First-principles data

reaction of TaBr4I with HI to form TaBr3I2 and HBr in the gas phase
functional: ωB97X-D3(BJ)
Ta–Br bond distance (reacting bond, first reactant): 2.46 Å
Ta-Br Mayer BO (reacting bond, reactant 1): 1.15
q_Hirshfeld(Ta) in the first reactant: 0.45 e
d(H–I) of the reacting bond in the second reactant: 1.61 Å
Mayer bond order in reactant 2 of the H–I bond involved in the reaction: 0.99

encounter complex in the gas-phase protolytic reaction of TaBr5 with CH3CH2OH yielding Ta(CH3CH2O)Br4 and HBr, singlet spin state
functional: ωB97X-D3(BJ)
r_Ta–Br (bond cleaved in the reaction): 2.50 Å
Ta-Br Mayer bond order (bond broken by the reaction): 1.03
r_H–O (bond cleaved in the reaction): 0.97 Å
H-O Mayer bond order (bond broken by the reaction): 0.91
separation of the tantalum and oxygen atoms between which the reaction forms a bond: 2.26 Å
Mayer bond order (MBO) of the Ta–O bond created during the reaction: 0.40

activated complex in the gas-phase protolytic reaction between TaBr3I2 and HI that yields TaBr2I3 and HBr, singlet-state reaction
functional: ωB97X-D3(BJ)
breaking Ta–Br bond length: 2.70 Å
Mayer bond order of the scissile tantalum–bromine bond: 0.65
breaking H–I bond length: 1.84 Å
Mayer bond order of the scissile hydrogen–iodine bond: 0.51
Ta-I distance (forming bond): 2.90 Å
MBO(Ta···I) for the bond being formed: 0.67